Computed values

Si2Cl6 adsorbed on Si-terminated tetragonal MoSi2(112) precovered with 1.8 C6H6 per nm², 1.65 nm² cell by rev-vdW-DF2 (remark: this method missed its lab check on clean surfaces) → adsorption energy (negative if bound) -0.74 eV
H2O on Rh(211) with 7.5 preadsorbed O atoms per nm², supercell area of 1.07 nm² by r2SCAN+rVV10//rev-vdW-DF2 (remark: the same calculation in rev-vdW-DF2 missed its lab check on clean surfaces; the slab's lower magnetic state isn't used) → adsorption energy (negative if bound) -0.69 eV, change in adsorption energy from the clean surface (positive if weaker) 0.11 eV
Al(C2H5)3 adsorbed on Al-terminated RuAl(100) precovered with 2.5 Me-amd per nm², 1.61 nm² cell, Me-amd: N,N'-dimethylacetamidinate by rev-vdW-DF2 (remark: this method missed its lab check on clean surfaces) → adsorption energy (negative if bound) -0.98 eV
SiH3CH3(ads) on Mo3Si(110) with Si termination and a precoverage of 8.9 Si/nm², supercell area of 1.35 nm² by RPBE//rev-vdW-DF2 (remark: the same calculation in rev-vdW-DF2 missed its lab check on clean surfaces) → adsorption energy (negative if bound) 0.17 eV